Relaxed structures from a DFT study of these cases:
- a 2-atom Mg cluster on TiN(111), with a full layer of NH in the places of the next N
- a single Mg adatom on TiN(111), with a full layer of NH in the places of the next N
- a 3-atom Mg cluster on TiN(111), with a full layer of NH in the places of the next N
- a 4-atom Mg cluster on TiN(111), with a full layer of NH in the places of the next N

They can include metastable forms and reference structures, such as a clean host or a free molecule. Learned potentials proposed many of the starting structures, and made any amorphous part.

A slab (H12Mg3N48O12Ti48), relaxed in RPBE with the first 48 atoms held:
123
Lattice="10.3475 0 0 -5.1737 8.9612 0 0 0 28.9" pbc="T T F"
O 1.725 0 2
O 6.898 0 2
O -0.862 1.494 2
O 4.311 1.494 2
O 1.725 2.987 2
O 6.898 2.987 2
O -0.862 4.481 2
O 4.311 4.481 2
O -3.449 5.974 2
O 1.725 5.974 2
O -0.862 7.468 2
O 4.311 7.468 2
Ti 3.449 0 2.95
Ti 8.623 0 2.95
Ti 0.862 1.494 2.95
Ti 6.036 1.494 2.95
Ti -1.725 2.987 2.95
Ti 3.449 2.987 2.95
Ti 0.862 4.481 2.95
Ti 6.036 4.481 2.95
Ti -1.725 5.974 2.95
Ti 3.449 5.974 2.95
Ti -4.312 7.468 2.95
Ti 0.862 7.468 2.95
N 0 0 4.17
N 5.174 0 4.17
N 2.587 1.494 4.17
N 7.761 1.494 4.17
N 0 2.987 4.17
N 5.174 2.987 4.17
N -2.587 4.481 4.17
N 2.587 4.481 4.17
N 0 5.974 4.17
N 5.174 5.974 4.17
N -2.587 7.468 4.17
N 2.587 7.468 4.17
Ti 1.725 0 5.389
Ti 6.898 0 5.389
Ti -0.862 1.494 5.389
Ti 4.311 1.494 5.389
Ti 1.725 2.987 5.389
Ti 6.898 2.987 5.389
Ti -0.862 4.481 5.389
Ti 4.311 4.481 5.389
Ti -3.449 5.974 5.389
Ti 1.725 5.974 5.389
Ti -0.862 7.468 5.389
Ti 4.311 7.468 5.389
N 3.447 0.001 6.639
N 8.62 0.002 6.642
N 0.863 1.496 6.644
N 6.041 1.493 6.644
N -1.719 2.987 6.649
N 3.455 2.987 6.645
N 0.863 4.478 6.644
N 6.041 4.481 6.644
N -1.727 5.972 6.642
N 3.447 5.973 6.64
N 0.857 7.465 6.637
N 6.031 7.47 6.637
Ti 2.583 1.499 7.895
Ti 7.766 1.502 7.905
Ti 0.024 2.987 7.915
Ti 5.202 2.987 7.9
Ti -2.581 4.472 7.905
Ti 2.583 4.476 7.895
Ti -0.006 5.975 7.886
Ti 5.169 5.98 7.88
Ti -2.598 7.465 7.877
Ti 2.575 7.47 7.877
Ti -0.004 8.955 7.88
Ti 5.168 8.96 7.886
N 1.718 0.003 9.119
N 6.895 0.001 9.119
N -0.857 1.5 9.131
N 4.319 1.493 9.111
N -0.856 4.475 9.131
N 4.319 4.482 9.111
N 1.718 5.971 9.12
N 6.895 5.973 9.119
N -0.869 7.464 9.118
N 4.304 7.472 9.118
N 1.726 2.987 9.152
N 6.91 2.987 9.156
Ti 3.454 2.987 10.305
Ti -1.714 5.988 10.336
Ti 3.46 5.991 10.326
Ti -1.714 8.944 10.325
Ti 3.459 8.948 10.336
Ti 0.847 1.467 10.385
Ti 6.025 1.463 10.367
Ti -1.719 2.987 10.36
Ti 0.847 4.508 10.387
Ti 6.025 4.512 10.366
Ti -4.302 7.471 10.366
Ti 0.872 7.465 10.368
N 2.591 1.502 11.539
N 5.183 2.989 11.509
N 2.594 4.47 11.54
N -0.011 5.983 11.489
N 5.161 5.981 11.477
N -2.585 7.468 11.469
N 2.589 7.467 11.47
N -0.013 8.955 11.477
N 5.162 8.952 11.488
N 7.742 1.517 11.585
N 0.044 2.987 11.604
N 7.742 4.458 11.584
H 4.571 2.991 12.34
H 8.04 0.948 12.388
H 2.911 0.991 12.372
H -0.564 2.987 12.433
H -2.307 5.024 12.388
H 2.916 4.979 12.374
H 0.007 6.031 12.509
H 5.196 6.026 12.497
H -2.566 7.479 12.49
H 2.608 7.456 12.491
H 0.019 8.922 12.498
H 5.182 8.905 12.508
Mg 1.802 2.988 12.845
Mg 6.819 2.986 12.854
Mg 4.324 2.966 14.808

A slab (H12Mg3N48O12Ti48), relaxed in PBEsol with the first 48 atoms held:
123
Lattice="10.3475 0 0 -5.1737 8.9612 0 0 0 28.9" pbc="T T F"
O 1.725 0 2
O 6.898 0 2
O -0.862 1.494 2
O 4.311 1.494 2
O 1.725 2.987 2
O 6.898 2.987 2
O -0.862 4.481 2
O 4.311 4.481 2
O -3.449 5.974 2
O 1.725 5.974 2
O -0.862 7.468 2
O 4.311 7.468 2
Ti 3.449 0 2.95
Ti 8.623 0 2.95
Ti 0.862 1.494 2.95
Ti 6.036 1.494 2.95
Ti -1.725 2.987 2.95
Ti 3.449 2.987 2.95
Ti 0.862 4.481 2.95
Ti 6.036 4.481 2.95
Ti -1.725 5.974 2.95
Ti 3.449 5.974 2.95
Ti -4.312 7.468 2.95
Ti 0.862 7.468 2.95
N 0 0 4.17
N 5.174 0 4.17
N 2.587 1.494 4.17
N 7.761 1.494 4.17
N 0 2.987 4.17
N 5.174 2.987 4.17
N -2.587 4.481 4.17
N 2.587 4.481 4.17
N 0 5.974 4.17
N 5.174 5.974 4.17
N -2.587 7.468 4.17
N 2.587 7.468 4.17
Ti 1.725 0 5.389
Ti 6.898 0 5.389
Ti -0.862 1.494 5.389
Ti 4.311 1.494 5.389
Ti 1.725 2.987 5.389
Ti 6.898 2.987 5.389
Ti -0.862 4.481 5.389
Ti 4.311 4.481 5.389
Ti -3.449 5.974 5.389
Ti 1.725 5.974 5.389
Ti -0.862 7.468 5.389
Ti 4.311 7.468 5.389
N 3.447 0.001 6.594
N 8.621 0.002 6.596
N 0.862 1.496 6.598
N 6.041 1.493 6.598
N -1.719 2.987 6.603
N 3.454 2.987 6.598
N 0.862 4.479 6.599
N 6.041 4.482 6.598
N -1.727 5.972 6.596
N 3.447 5.974 6.594
N 0.857 7.465 6.592
N 6.031 7.47 6.592
Ti 10.342 0 7.812
Ti 2.583 1.497 7.817
Ti 7.766 1.5 7.827
Ti 0.021 2.987 7.835
Ti 5.199 2.987 7.82
Ti -2.581 4.474 7.827
Ti 2.584 4.478 7.817
Ti -0.005 5.974 7.812
Ti 5.171 5.981 7.806
Ti -2.599 7.466 7.804
Ti 2.575 7.469 7.804
Ti -0.003 8.955 7.806
N 1.718 0 9.014
N -0.857 1.498 9.023
N 4.318 1.49 9.002
N 1.725 2.987 9.042
N 6.91 2.987 9.046
N -0.857 4.476 9.023
N 4.318 4.485 9.002
N 1.718 5.974 9.015
N 6.895 5.975 9.014
N -0.869 7.463 9.014
N 4.304 7.472 9.014
N 1.721 8.96 9.014
Ti 0.846 1.463 10.239
Ti 6.022 1.461 10.22
Ti -1.714 2.987 10.216
Ti 3.457 2.987 10.16
Ti 0.847 4.511 10.24
Ti 6.021 4.515 10.219
Ti -1.716 5.987 10.203
Ti 3.458 5.991 10.193
Ti -4.304 7.47 10.232
Ti 0.869 7.466 10.233
Ti -1.715 8.944 10.192
Ti 3.457 8.948 10.202
N 5.184 2.987 11.335
N -0.013 5.981 11.328
N 5.158 5.978 11.318
N -2.586 7.468 11.312
N 2.588 7.468 11.313
N -0.016 8.959 11.319
N 5.161 8.954 11.328
N 2.593 1.507 11.368
N 7.741 1.52 11.412
N 0.045 2.987 11.428
N 2.595 4.467 11.37
N 7.742 4.454 11.411
H 8.042 0.943 12.214
H 2.932 0.998 12.202
H 4.544 2.985 12.153
H -2.305 5.03 12.214
H 2.936 4.971 12.206
H -0.575 2.986 12.256
H 5.204 6.007 12.342
H 2.613 7.45 12.336
H -2.561 7.484 12.336
H 0.028 8.934 12.343
H 0.017 6.021 12.351
H 5.19 8.913 12.351
Mg 1.795 2.988 12.622
Mg 6.819 2.988 12.631
Mg 4.323 2.977 14.486

A slab (H12Mg4N48O12Ti48, net moment 0.8 μB), relaxed in r2SCAN+rVV10 with the first 48 atoms held:
124
Lattice="10.3475 0 0 -5.1737 8.9612 0 0 0 28.9" pbc="T T F"
O 1.725 0 2
O 6.898 0 2
O -0.862 1.494 2
O 4.311 1.494 2
O 1.725 2.987 2
O 6.898 2.987 2
O -0.862 4.481 2
O 4.311 4.481 2
O -3.449 5.974 2
O 1.725 5.974 2
O -0.862 7.468 2
O 4.311 7.468 2
Ti 3.449 0 2.95
Ti 8.623 0 2.95
Ti 0.862 1.494 2.95
Ti 6.036 1.494 2.95
Ti -1.725 2.987 2.95
Ti 3.449 2.987 2.95
Ti 0.862 4.481 2.95
Ti 6.036 4.481 2.95
Ti -1.725 5.974 2.95
Ti 3.449 5.974 2.95
Ti -4.312 7.468 2.95
Ti 0.862 7.468 2.95
N 0 0 4.17
N 5.174 0 4.17
N 2.587 1.494 4.17
N 7.761 1.494 4.17
N 0 2.987 4.17
N 5.174 2.987 4.17
N -2.587 4.481 4.17
N 2.587 4.481 4.17
N 0 5.974 4.17
N 5.174 5.974 4.17
N -2.587 7.468 4.17
N 2.587 7.468 4.17
Ti 1.725 0 5.389
Ti 6.898 0 5.389
Ti -0.862 1.494 5.389
Ti 4.311 1.494 5.389
Ti 1.725 2.987 5.389
Ti 6.898 2.987 5.389
Ti -0.862 4.481 5.389
Ti 4.311 4.481 5.389
Ti -3.449 5.974 5.389
Ti 1.725 5.974 5.389
Ti -0.862 7.468 5.389
Ti 4.311 7.468 5.389
N 8.622 0.004 6.612
N 0.862 1.492 6.616
N 6.036 1.496 6.616
N -1.719 2.991 6.615
N 3.447 2.984 6.621
N 0.867 4.485 6.615
N 6.038 4.476 6.62
N -1.722 5.974 6.615
N 3.449 5.975 6.619
N 0.861 7.475 6.614
N 6.031 7.46 6.619
N -1.729 8.957 6.617
Ti 5.163 0.014 7.846
Ti 7.77 1.505 7.839
Ti 0.018 2.993 7.845
Ti 0.008 5.988 7.843
Ti 2.58 7.484 7.84
Ti 5.163 8.952 7.84
Ti 2.581 1.481 7.865
Ti 5.169 2.979 7.866
Ti -2.573 4.488 7.854
Ti 2.587 4.484 7.864
Ti 5.174 5.956 7.866
Ti -2.601 7.447 7.853
N 6.897 0.004 9.049
N -0.864 1.496 9.045
N -0.858 4.48 9.047
N -0.861 7.464 9.045
N -3.447 8.957 9.049
N 4.307 1.498 9.075
N 1.732 2.989 9.073
N 6.889 2.998 9.06
N 4.305 4.468 9.069
N -3.447 5.975 9.075
N 1.721 5.972 9.056
N 4.32 7.465 9.056
Ti 0.818 1.485 10.227
Ti 6.065 1.453 10.247
Ti 3.445 2.991 10.217
Ti 8.605 2.972 10.226
Ti 6.038 4.492 10.225
Ti 3.441 5.995 10.212
Ti -1.696 8.934 10.216
Ti 8.625 -0.001 10.27
Ti 0.804 4.483 10.257
Ti -1.693 5.965 10.262
Ti 0.878 7.441 10.254
Ti -4.287 7.521 10.259
N 0 0.002 11.393
N 7.763 1.512 11.384
N 0.017 5.983 11.394
N 2.592 7.462 11.382
N 5.153 0.035 11.5
N 2.577 1.467 11.521
N 0.031 2.973 11.486
N 5.18 3.001 11.548
N 7.742 4.498 11.455
N -2.575 7.449 11.47
N 2.586 4.498 11.558
N 5.151 5.991 11.574
H 2.063 0.741 12.033
H 2.116 5.288 12.018
H 4.714 6.793 12.043
H 6.067 2.945 12.062
H 0.358 8.394 12.237
H -0.62 2.825 12.26
H 8.017 4.001 12.308
H -2.111 7.848 12.292
H 10.274 0.069 12.408
H 7.794 1.38 12.393
H -0.071 5.958 12.409
H 2.584 7.534 12.399
Mg 4.294 1.492 12.71
Mg 1.722 2.983 12.706
Mg -3.419 5.988 12.679
Mg 4.31 4.469 12.787

A slab (H12Mg4N48O12Ti48, net moment 0.4 μB), relaxed in r2SCAN+rVV10 with the first 48 atoms held:
124
Lattice="10.3475 0 0 -5.1737 8.9612 0 0 0 28.9" pbc="T T F"
O 1.725 0 2
O 6.898 0 2
O -0.862 1.494 2
O 4.311 1.494 2
O 1.725 2.987 2
O 6.898 2.987 2
O -0.862 4.481 2
O 4.311 4.481 2
O -3.449 5.974 2
O 1.725 5.974 2
O -0.862 7.468 2
O 4.311 7.468 2
Ti 3.449 0 2.95
Ti 8.623 0 2.95
Ti 0.862 1.494 2.95
Ti 6.036 1.494 2.95
Ti -1.725 2.987 2.95
Ti 3.449 2.987 2.95
Ti 0.862 4.481 2.95
Ti 6.036 4.481 2.95
Ti -1.725 5.974 2.95
Ti 3.449 5.974 2.95
Ti -4.312 7.468 2.95
Ti 0.862 7.468 2.95
N 0 0 4.17
N 5.174 0 4.17
N 2.587 1.494 4.17
N 7.761 1.494 4.17
N 0 2.987 4.17
N 5.174 2.987 4.17
N -2.587 4.481 4.17
N 2.587 4.481 4.17
N 0 5.974 4.17
N 5.174 5.974 4.17
N -2.587 7.468 4.17
N 2.587 7.468 4.17
Ti 1.725 0 5.389
Ti 6.898 0 5.389
Ti -0.862 1.494 5.389
Ti 4.311 1.494 5.389
Ti 1.725 2.987 5.389
Ti 6.898 2.987 5.389
Ti -0.862 4.481 5.389
Ti 4.311 4.481 5.389
Ti -3.449 5.974 5.389
Ti 1.725 5.974 5.389
Ti -0.862 7.468 5.389
Ti 4.311 7.468 5.389
N 3.447 0.004 6.614
N 0.862 1.495 6.609
N 6.033 1.491 6.613
N 3.45 2.994 6.613
N 8.622 2.981 6.611
N 0.861 4.484 6.617
N 6.04 4.478 6.611
N -1.723 5.971 6.615
N 3.453 5.979 6.611
N -4.307 7.466 6.606
N 0.859 7.47 6.619
N 3.446 8.957 6.609
Ti 2.591 1.506 7.842
Ti 7.758 1.479 7.841
Ti -0.012 2.989 7.842
Ti 5.181 2.981 7.846
Ti -2.574 4.469 7.845
Ti 2.586 4.506 7.846
Ti 5.191 5.972 7.834
Ti -2.588 7.468 7.837
Ti 2.581 7.462 7.848
Ti 5.17 8.951 7.824
Ti 5.158 0.016 7.858
Ti -0.001 5.978 7.869
N 9.475 1.489 9.042
N 1.716 3.003 9.036
N 4.316 4.485 9.042
N -3.443 5.969 9.049
N 4.316 7.467 9.045
N -3.441 8.957 9.041
N 6.891 0.005 9.055
N 4.309 1.495 9.076
N 6.899 2.981 9.051
N -0.861 4.473 9.075
N 1.725 5.98 9.077
N -0.859 7.467 9.059
Ti 8.635 0.019 10.249
Ti 0.853 1.471 10.194
Ti 3.438 2.996 10.215
Ti 0.882 4.445 10.245
Ti 6.025 4.491 10.223
Ti -1.76 5.978 10.239
Ti 0.881 7.495 10.228
Ti 6.059 1.506 10.286
Ti 8.591 2.959 10.277
Ti 3.488 5.987 10.261
Ti -4.312 7.468 10.276
Ti -1.731 8.92 10.283
N 0.006 0.006 11.355
N 2.575 1.488 11.384
N 7.766 1.472 11.387
N -0.007 2.973 11.414
N 5.143 2.982 11.439
N 2.589 4.506 11.415
N 5.193 5.959 11.371
N -2.586 7.456 11.385
N 5.155 0.042 11.489
N -2.537 4.479 11.481
N 0 5.997 11.539
N 2.573 7.439 11.479
H -0.525 6.691 12.084
H 3.003 4.037 12.233
H 2.946 8.008 12.245
H 2.045 1.401 12.259
H 0.21 2.425 12.253
H 5.36 3.517 12.284
H 7.182 4.624 12.274
H 0.431 8.613 12.321
H 0.029 0.004 12.372
H 7.781 1.506 12.404
H 5.156 6.017 12.387
H -2.694 7.475 12.397
Mg 4.211 1.558 12.679
Mg -0.796 4.403 12.688
Mg 1.766 5.937 12.687
Mg 2.092 3.318 14.391

A slab (H12Mg4N48O12Ti48, net moment 0.8 μB), relaxed in r2SCAN+rVV10 with the first 48 atoms held:
124
Lattice="10.3475 0 0 -5.1737 8.9612 0 0 0 28.9" pbc="T T F"
O 1.725 0 2
O 6.898 0 2
O -0.862 1.494 2
O 4.311 1.494 2
O 1.725 2.987 2
O 6.898 2.987 2
O -0.862 4.481 2
O 4.311 4.481 2
O -3.449 5.974 2
O 1.725 5.974 2
O -0.862 7.468 2
O 4.311 7.468 2
Ti 3.449 0 2.95
Ti 8.623 0 2.95
Ti 0.862 1.494 2.95
Ti 6.036 1.494 2.95
Ti -1.725 2.987 2.95
Ti 3.449 2.987 2.95
Ti 0.862 4.481 2.95
Ti 6.036 4.481 2.95
Ti -1.725 5.974 2.95
Ti 3.449 5.974 2.95
Ti -4.312 7.468 2.95
Ti 0.862 7.468 2.95
N 0 0 4.17
N 5.174 0 4.17
N 2.587 1.494 4.17
N 7.761 1.494 4.17
N 0 2.987 4.17
N 5.174 2.987 4.17
N -2.587 4.481 4.17
N 2.587 4.481 4.17
N 0 5.974 4.17
N 5.174 5.974 4.17
N -2.587 7.468 4.17
N 2.587 7.468 4.17
Ti 1.725 0 5.389
Ti 6.898 0 5.389
Ti -0.862 1.494 5.389
Ti 4.311 1.494 5.389
Ti 1.725 2.987 5.389
Ti 6.898 2.987 5.389
Ti -0.862 4.481 5.389
Ti 4.311 4.481 5.389
Ti -3.449 5.974 5.389
Ti 1.725 5.974 5.389
Ti -0.862 7.468 5.389
Ti 4.311 7.468 5.389
N 3.443 0.001 6.608
N 0.857 1.492 6.61
N 6.031 1.497 6.609
N 3.451 2.99 6.614
N 8.622 2.985 6.611
N 0.867 4.48 6.617
N 6.044 4.481 6.614
N -1.721 5.973 6.614
N 3.456 5.976 6.615
N -4.311 7.465 6.61
N 0.859 7.469 6.613
N 3.443 8.96 6.608
Ti 5.159 0.013 7.833
Ti 2.576 1.493 7.827
Ti 7.75 1.485 7.834
Ti -0.013 2.984 7.841
Ti 5.178 3.002 7.847
Ti -2.588 7.473 7.837
Ti 2.577 7.466 7.841
Ti 5.162 8.949 7.828
Ti -2.561 4.478 7.854
Ti 2.607 4.494 7.857
Ti 0.005 5.971 7.856
Ti 5.193 5.961 7.852
N 6.894 0.006 9.045
N 4.308 1.495 9.045
N 9.479 1.49 9.045
N 1.723 3.003 9.045
N -3.454 8.958 9.048
N 6.904 2.993 9.054
N -0.866 4.477 9.069
N 4.327 4.482 9.075
N -3.442 5.966 9.054
N 1.731 5.98 9.064
N -0.861 7.468 9.053
N 4.305 7.452 9.052
Ti 8.642 0.026 10.249
Ti 0.879 1.474 10.239
Ti 6.051 1.48 10.245
Ti 3.467 2.947 10.232
Ti 0.853 4.476 10.202
Ti -1.765 5.979 10.25
Ti -4.299 7.481 10.248
Ti 0.879 7.513 10.236
Ti 8.609 2.961 10.282
Ti 6.048 4.477 10.269
Ti 3.476 5.997 10.251
Ti -1.719 8.957 10.285
N 5.171 0.005 11.369
N 2.575 1.504 11.361
N 7.755 1.479 11.373
N 0.007 2.998 11.415
N -2.586 7.469 11.376
N 2.581 7.453 11.447
N -5.172 8.958 11.359
N 5.154 3.011 11.462
N -2.524 4.477 11.488
N 2.556 4.474 11.479
N 5.161 5.937 11.471
N -0.001 6.004 11.523
H -0.506 6.727 12.049
H 2.172 3.73 12.074
H 2.947 7.995 12.236
H 5.424 2.426 12.257
H 0.292 2.477 12.254
H 7.207 4.51 12.304
H 5.405 6.522 12.275
H 0.052 0.043 12.373
H 5.201 0.039 12.385
H 2.623 1.442 12.378
H 7.772 1.486 12.39
H -2.652 7.513 12.391
Mg -0.787 4.419 12.726
Mg 4.285 4.454 12.734
Mg 1.737 6.046 12.7
Mg 1.795 3.918 14.715

A slab (H12Mg4N48O12Ti48, net moment 0.5 μB), relaxed in RPBE with the first 48 atoms held:
124
Lattice="10.3475 0 0 -5.1737 8.9612 0 0 0 28.9" pbc="T T F"
O 1.725 0 2
O 6.898 0 2
O -0.862 1.494 2
O 4.311 1.494 2
O 1.725 2.987 2
O 6.898 2.987 2
O -0.862 4.481 2
O 4.311 4.481 2
O -3.449 5.974 2
O 1.725 5.974 2
O -0.862 7.468 2
O 4.311 7.468 2
Ti 3.449 0 2.95
Ti 8.623 0 2.95
Ti 0.862 1.494 2.95
Ti 6.036 1.494 2.95
Ti -1.725 2.987 2.95
Ti 3.449 2.987 2.95
Ti 0.862 4.481 2.95
Ti 6.036 4.481 2.95
Ti -1.725 5.974 2.95
Ti 3.449 5.974 2.95
Ti -4.312 7.468 2.95
Ti 0.862 7.468 2.95
N 0 0 4.17
N 5.174 0 4.17
N 2.587 1.494 4.17
N 7.761 1.494 4.17
N 0 2.987 4.17
N 5.174 2.987 4.17
N -2.587 4.481 4.17
N 2.587 4.481 4.17
N 0 5.974 4.17
N 5.174 5.974 4.17
N -2.587 7.468 4.17
N 2.587 7.468 4.17
Ti 1.725 0 5.389
Ti 6.898 0 5.389
Ti -0.862 1.494 5.389
Ti 4.311 1.494 5.389
Ti 1.725 2.987 5.389
Ti 6.898 2.987 5.389
Ti -0.862 4.481 5.389
Ti 4.311 4.481 5.389
Ti -3.449 5.974 5.389
Ti 1.725 5.974 5.389
Ti -0.862 7.468 5.389
Ti 4.311 7.468 5.389
N 8.622 0.003 6.643
N 0.863 1.492 6.647
N 6.035 1.497 6.647
N -1.719 2.991 6.646
N 0.867 4.485 6.646
N -1.723 5.974 6.646
N 0.86 7.475 6.646
N 6.032 7.46 6.65
N -1.729 8.958 6.648
N 3.447 2.985 6.652
N 6.038 4.476 6.652
N 3.449 5.975 6.65
Ti 5.163 0.015 7.898
Ti 2.581 1.482 7.918
Ti 7.771 1.504 7.888
Ti 0.02 2.992 7.897
Ti 5.17 2.978 7.918
Ti -2.572 4.488 7.905
Ti 2.585 4.484 7.918
Ti 0.008 5.988 7.896
Ti 5.174 5.957 7.918
Ti -2.601 7.445 7.906
Ti 2.578 7.484 7.89
Ti 5.162 8.95 7.89
N 6.895 0.004 9.119
N -0.863 1.497 9.114
N 4.304 1.5 9.15
N 1.735 2.99 9.148
N 6.886 2.999 9.133
N -0.857 4.479 9.119
N 4.305 4.466 9.144
N -3.448 5.974 9.145
N 1.722 5.969 9.13
N -0.862 7.464 9.117
N 4.321 7.463 9.126
N -3.445 8.958 9.121
Ti 6.063 1.449 10.344
Ti 0.818 1.49 10.321
Ti 3.444 2.992 10.321
Ti 8.6 2.969 10.315
Ti 6.038 4.501 10.327
Ti 3.443 5.995 10.306
Ti 0.877 7.435 10.341
Ti -1.689 8.935 10.312
Ti 0.8 4.475 10.357
Ti -1.7 5.963 10.358
Ti -4.28 7.521 10.358
Ti 3.451 8.958 10.351
N -0.001 0.004 11.506
N 7.763 1.508 11.498
N 0.015 5.981 11.511
N 2.591 7.463 11.496
N 5.157 0.033 11.626
N 2.576 1.464 11.643
N 0.027 2.971 11.611
N 7.742 4.495 11.573
N -2.573 7.45 11.594
N 5.184 3.002 11.678
N 2.589 4.501 11.698
N 5.15 6.002 11.691
H 2.047 0.726 12.135
H 2.111 5.309 12.128
H 6.087 2.947 12.173
H 4.708 6.809 12.154
H -0.638 2.818 12.379
H 8.017 4 12.433
H -2.097 7.855 12.412
H 0.38 8.382 12.352
H 10.27 0.066 12.526
H 7.799 1.374 12.511
H -0.081 5.961 12.53
H 2.587 7.537 12.517
Mg 4.291 1.49 12.876
Mg 1.723 2.982 12.874
Mg -3.425 5.988 12.854
Mg 4.327 4.478 12.967

A slab (H12Mg4N48O12Ti48, net moment 0.3 μB), relaxed in PBEsol with the first 48 atoms held:
124
Lattice="10.3475 0 0 -5.1737 8.9612 0 0 0 28.9" pbc="T T F"
O 1.725 0 2
O 6.898 0 2
O -0.862 1.494 2
O 4.311 1.494 2
O 1.725 2.987 2
O 6.898 2.987 2
O -0.862 4.481 2
O 4.311 4.481 2
O -3.449 5.974 2
O 1.725 5.974 2
O -0.862 7.468 2
O 4.311 7.468 2
Ti 3.449 0 2.95
Ti 8.623 0 2.95
Ti 0.862 1.494 2.95
Ti 6.036 1.494 2.95
Ti -1.725 2.987 2.95
Ti 3.449 2.987 2.95
Ti 0.862 4.481 2.95
Ti 6.036 4.481 2.95
Ti -1.725 5.974 2.95
Ti 3.449 5.974 2.95
Ti -4.312 7.468 2.95
Ti 0.862 7.468 2.95
N 0 0 4.17
N 5.174 0 4.17
N 2.587 1.494 4.17
N 7.761 1.494 4.17
N 0 2.987 4.17
N 5.174 2.987 4.17
N -2.587 4.481 4.17
N 2.587 4.481 4.17
N 0 5.974 4.17
N 5.174 5.974 4.17
N -2.587 7.468 4.17
N 2.587 7.468 4.17
Ti 1.725 0 5.389
Ti 6.898 0 5.389
Ti -0.862 1.494 5.389
Ti 4.311 1.494 5.389
Ti 1.725 2.987 5.389
Ti 6.898 2.987 5.389
Ti -0.862 4.481 5.389
Ti 4.311 4.481 5.389
Ti -3.449 5.974 5.389
Ti 1.725 5.974 5.389
Ti -0.862 7.468 5.389
Ti 4.311 7.468 5.389
N 8.622 0.003 6.6
N 0.862 1.492 6.603
N 6.036 1.496 6.603
N -1.72 2.99 6.601
N 3.447 2.986 6.607
N 0.866 4.484 6.601
N 6.038 4.477 6.606
N -1.723 5.974 6.602
N 3.448 5.975 6.605
N 0.86 7.474 6.601
N 6.033 7.461 6.604
N -1.727 8.958 6.603
Ti 5.165 0.012 7.825
Ti 2.582 1.484 7.841
Ti 7.769 1.502 7.818
Ti 0.016 2.991 7.823
Ti 5.17 2.979 7.841
Ti -2.573 4.487 7.83
Ti 2.584 4.483 7.841
Ti 0.007 5.986 7.822
Ti 5.175 5.959 7.84
Ti -2.598 7.448 7.829
Ti 2.58 7.483 7.819
Ti 5.164 8.951 7.818
N 6.897 0.002 9.018
N 4.306 1.5 9.041
N 9.481 1.497 9.012
N 1.734 2.989 9.039
N 6.889 2.998 9.026
N -0.859 4.478 9.012
N 4.305 4.467 9.032
N -3.446 5.976 9.035
N 1.721 5.97 9.024
N -0.859 7.462 9.011
N 4.32 7.466 9.021
N -3.445 8.959 9.011
Ti 0.817 1.487 10.18
Ti 6.065 1.452 10.203
Ti 3.445 2.992 10.181
Ti 8.603 2.972 10.185
Ti 0.802 4.479 10.214
Ti 6.038 4.499 10.183
Ti -1.696 5.964 10.218
Ti 3.442 5.996 10.165
Ti 0.878 7.438 10.211
Ti -4.282 7.522 10.213
Ti -1.694 8.933 10.172
Ti 3.451 8.959 10.224
N 7.76 1.514 11.344
N 2.595 7.456 11.342
N 0.005 0.002 11.35
N 0.027 2.972 11.436
N 7.737 4.496 11.406
N 0.017 5.979 11.353
N -2.573 7.454 11.42
N 5.154 0.031 11.45
N 2.576 1.467 11.461
N 5.181 3.002 11.491
N 2.59 4.499 11.51
N 5.154 5.998 11.502
H 2.103 5.314 11.939
H 2.046 0.722 11.96
H 6.089 2.955 11.996
H 4.706 6.817 11.962
H -0.636 2.816 12.214
H -2.098 7.857 12.248
H 0.367 8.377 12.188
H 8.008 3.992 12.27
H 10.286 0.064 12.375
H 7.791 1.374 12.361
H -0.093 5.949 12.375
H 2.591 7.524 12.368
Mg -3.427 5.991 12.634
Mg 4.291 1.493 12.659
Mg 1.724 2.981 12.655
Mg 4.323 4.479 12.738
